Computed values

[HISS+SOC] LaPdZnGa2 in #22: electronic DOS in a window of about ±0.4 eV centered on the Fermi energy = 0.466 states/eV per atom
[WC] IrB2 in Pmmn: electronic DOS in a window of about ±0.2 eV centered on the Fermi energy = 0.269 states/eV per atom